We ran GGA-PBEsol on MoZr₂Sb (P4/mmm, no. 123) and found that its formation energy from the elements is -0.37 eV/atom. We ran DFT-LDA on WVTa₂C₃ (Cm, no. 8) and found that its theoretical bandgap energy is 0.00 eV. When Cd₂Mg₂CsAs₃ (P4mm, no. 99) is calculated with HSE, the formation energy from the elements is -0.56 eV/atom. We ran r²SCAN on ordered Hf₁.₅Zr₀.₅CS (P6̄m2, no. 187) (P6̄m2-ordered, unlike-pair fraction 15%) and found that its formation energy from the elements is -1.56 eV/atom. When MnTi₇Ta₄Hf₄ (P4̄3m, no. 215) is calculated with HSE (remark: doubtful: it includes the strain energy of another functional's geometry), the formation energy from the elements is 0.24 eV/atom. We ran mBEEF on niobium (Pm3̄n, no. 223) and found that its density of electronic states g(E) within roughly 0.2 eV on either side of the Fermi level is 1.400 states/eV per atom. We ran GGA-PBEsol on a 2D sheet of Al₂Si₂P₃Br₃ (remark: doubtful) and found that its IP is 6.21 eV. We ran HSE on ordered CdHf₀.₅Zr₀.₅N₂ (P2/m, no. 10) and found that its Debye temperature from elastic wave velocities is 411.3 K. When Sn₄CoFe₄ (I4/m, no. 87) is calculated with r²SCAN, the calculated density is 7.535 g/cm3, the avg. NN distance rNN is 2.530 Å, the cell parameter a is 9.568 Å, the length of lattice vector c is 3.645 Å and the mean bond length between the Sn site and its 6 nearest neighbours is 2.768 Å. When γ-tellurium dioxide ([001] axis strained uniaxially by +1%) is calculated with GGA-PBEsol, the mh* (harmonic average over directions) is 3.272 m_0, the median optical excitation energy is 5.923 eV, the strain energy per atom is 0.087 meV atom⁻¹ and the tension-positive uniaxial stress is 0.376 GPa. We ran EAM (force field) on WPt7 (I4/mmm) and found that its GH is 47.23 GPa, its E_Hill is 133.0 GPa, its elastic modulus C11 is 281.8 GPa, its elastic modulus C12 is 217.8 GPa, its elastic modulus C13 is 223.0 GPa and its elastic modulus C33 is 283.9 GPa. When ordered In₀.₆Ga₀.₄As₀.₄Sb₀.₆ (C2, no. 5) is calculated with PET-MAD-S 1.6 (machine-learned potential), the GH is 25.91 GPa, the E_Hill is 66.14 GPa, the VRH Poisson's ratio is 0.276, the Vickers hardness (empirical model) is 3.912 GPa, the speed of sound (longitudinal, polycrystalline) is 3.879 km s⁻¹ and the transverse wave speed cT in a polycrystalline solid is 2.156 km s⁻¹. We ran r2SCAN+D3(BJ) on C₆H₂F₄O₂ (P2₁/c, no. 14) (+3% biaxial strain parallel to (010), zero out-of-plane strain) and found that its lowest zone-center optical phonon frequency (negative if imaginary) is 36.79 cm-1. When TeSe₂ (P4₁2₁2, no. 92) is calculated with HSE06+D3(BJ), the cell volume per atom is 28.1 Å³ per atom. We ran PET-OMat-S (machine-learned potential) on Au₄PtCr₃ (P2/m, no. 10) and found that its GH is 44.00 GPa, its E_Hill is 119.1 GPa, its VRH Poisson's ratio is 0.353, its speed of sound (longitudinal, polycrystalline) is 3.701 km s⁻¹, its transverse wave speed cT in a polycrystalline solid is 1.764 km s⁻¹ and its Debye temperature from elastic wave velocities is 231.0 K. We ran GGA-PBEsol on Fe₂Cu₂Sr₃O₅Se₂ (I4/mmm, no. 139) and found that its formation energy from the elements is -1.69 eV/atom. When CaSbAsO₆ (P3̄1m, no. 162) is calculated with mBJ, the conduction-band effective mass is 0.75 m_0. When Al5P4As (R-3m) is calculated with GGA-PBEsol, the cell volume per atom is 16.4 Å³ per atom. We ran GGA-PBEsol on SrAl2ZrO6 (R32) and found that its theoretical bandgap energy is 3.57 eV. When CaLi2Ga (Fm-3m) is calculated with TM, the density of electronic states g(E) within roughly 0.2 eV on either side of the Fermi level is 0.696 states/eV per atom and the mean magnitude of the group velocity on the Fermi surface is 3.712 10⁵ m/s. When Fe₂CuAuO₄ (P6̄m2, no. 187) (+2.4% isotropic strain within the (0001) plane) is calculated with DFT-LDA, the theoretical bandgap energy is 0.00 eV. When Co₇Mo (P6̄m2, no. 187) is calculated with AM05, the magnetic moment is 0.85 μB per atom. We ran r²SCAN on AlGa₄AgSe₈ (P4̄2m, no. 111) (with the lattice vectors of AgIn₄AlSe₈) and found that its incompressibility is 22 GPa. When W₃TiC₂N₂ (P3m1, no. 156) is calculated with AM05, the magnetic moment is 0.00 μB per atom.